First-principles data

Compound, System, Method, Remark, Result
low-density amorphous InGaZnO4 (5.24 g/cm³), "O atom (bonded to 2 Ga and 1 Zn; 2.65 Å from the defect) at an O vacancy (charge 0; the missing O was bonded to 2 Ga and 1 Zn; nearest metals Ga at 1.6 Å, Ga at 1.7 Å, Zn at 2.6 Å, Ga at 3.3 Å and Zn at 3.5 Å)", r²SCAN, not checked against measurements; a learned potential made the glass; with the core hole its sign may differ, O 1s BE shift (initial state only) vs. mean O BE of the defect-free film -0.20 eV; initial-state O 1s core-level shift (CLS) from the same atom's binding energy in the pristine structure 0.09 eV
amorphous indium zinc oxide (In:Zn = 1:1 in atomic ratio) with interstitial hydrogen, S2 (162-atom structural model), DD-PBE0 + transition-state theory with r2SCAN prefactors, "a learned potential made the glass; the activation energy is too high, to judge by measurements", log10 of the defect diffusion coefficient in cm²/s for charge state +1 at 100 °C -17.2; log10 of the defect diffusion coefficient in cm²/s for charge state +1 at 200 °C -14.0; log10 of the defect diffusion coefficient in cm²/s for charge state +1 at 300 °C -11.9; log10 of the defect diffusion coefficient in cm²/s for charge state +1 at 400 °C -10.5
cluster of 3 Pt atoms on a single layer of 1T-HfS2, "lowest-energy isomer located, incl. any surface reaction", GGA-PBEsol, "the same calculation in r2SCAN+rVV10 missed its lab check; it reacts with the surface, and a lower structure may well be missing", "−E_form per atom of the adsorbed cluster, relative to isolated adatoms (positive = stable) 0.18 eV; energy per atom relative to the bulk metal 0.88 eV"
"supported Co_3 cluster on bare WC(0001), W-terminated", "minimum-energy configuration found, non-reacted with the surface", RPBE, the same calculation in r2SCAN+rVV10 missed its lab check, "−E_form per atom of the adsorbed cluster, relative to isolated adatoms (positive = stable) 0.09 eV; single-atom removal energy, referenced to an isolated adatom on the surface 0.35 eV; energy per atom relative to the bulk metal 0.29 eV; binding energy per atom relative to free atoms (positive = bound) 4.06 eV"